First-principles data

Zn diffusion along the coincidence interface of Cu(111) with β-Si3N4(0001), matched at 9:1 surface cells, rotated by 0°, Si3N4 strained by -0.3% and -0.3% | r²SCAN (remark: this method missed its lab check; an idealized interface; may depend on the cell's width) | change in diffusion activation energy from bulk to boundary (direction of lowest activation energy): -0.25 eV | difference between grain-boundary and bulk activation energies plus segregation energy (lowest-barrier direction): -0.37 eV